Computed values

With r2SCAN+rVV10, we obtain for C14H10ClN3S2 (space group P2_1) an electron effective mass of 6.20 electron masses. Calculations on ZnSeO3·H2O (space group P21/c) with r2SCAN+rVV10 yield an electron effective mass of 4.50 electron masses. Calculations on Ag2SiTe3 (space group Cc) with r2SCAN+rVV10 yield an electron effective mass of 0.14 electron masses. With r2SCAN, we obtain for CrMg3N4 (space group Pmn2_1) an electron effective mass of 3.20 electron masses. With r2SCAN+rVV10, we obtain for PbTlSCl (space group P3m1) an electron effective mass of 0.32 electron masses. With r2SCAN+rVV10, we obtain for Rb3I2Cl (space group P-3m1) an electron effective mass of 0.38 electron masses. Calculations on Mn8Ba8O23 (space group Amm2) with r2SCAN+U yield an electron effective mass of 44.00 electron masses. With r2SCAN, we obtain for RaCN2 (space group R-3m) an electron effective mass of 0.53 electron masses. With r2SCAN+rVV10, we obtain for YbGeI4 (space group C2/m) an electron effective mass of 0.49 electron masses. With r2SCAN+U, we obtain for MoCdTlF6 (space group P-31c) an electron effective mass of 0.71 electron masses. Calculations on Ca3Y3N5 (space group P-1) with r2SCAN yield an electron effective mass of 0.36 electron masses. With r2SCAN+rVV10, we obtain for Cs4Pm3TbSe8 (space group R-3m) an electron effective mass of 0.50 electron masses. Calculations on TaAsO4 (space group Pnna) with r2SCAN yield an electron effective mass of 1.10 electron masses. Calculations on RuKRbBr6 (space group C2) with r2SCAN+rVV10 yield an electron effective mass of 23.00 electron masses. With r2SCAN, we obtain for WMg2AgO6 (space group P1) an electron effective mass of 2.40 electron masses. Calculations on La3SbO4Cl4 (space group Pmm2) with r2SCAN yield an electron effective mass of 1.40 electron masses.